Simulation summary

rev-vdW-DF2 run on CdIn2I8 (P-3, no. 147) finished: E_form = -0.43 eV atom⁻¹
DFT (r2SCAN) run on Y5Ru3 (P63/mcm) finished: E_form = -0.29 eV atom⁻¹
DFT (r2SCAN) run on Li3NbO4 (I-42m) finished: E_form = -2.58 eV atom⁻¹
r2SCAN+rVV10 run on Na2PdAs2 (Cmcm, no. 63) finished: E_form = -0.50 eV atom⁻¹
DFT (r2SCAN) run on HfTaTc (P4/nmm, no. 129) finished: E_form = -0.39 eV atom⁻¹
r2SCAN+rVV10 run on Ba7PbCl16 (Pmmm, no. 47) finished: E_form = -2.81 eV atom⁻¹
rev-vdW-DF2 run on PbTeI6 (R-3, no. 148) finished: E_form = -0.25 eV atom⁻¹
DFT (PBE) run on Tl2Sn2Se3 (R-3m, no. 166) finished: E_form = -0.41 eV atom⁻¹
DFT (r2SCAN) run on NaBiF4 (I41/a, no. 88) finished: E_form = -2.75 eV atom⁻¹
DFT (r2SCAN) run on RbHTeO3 (P1) finished: E_form = -1.32 eV atom⁻¹
DFT (r2SCAN) run on La2H2Se (P-3m1, no. 164) finished: E_form = -1.37 eV atom⁻¹
r2SCAN+rVV10 run on Ti4Cd9Ga3 (P4/mmm, no. 123) finished: E_form = -0.17 eV atom⁻¹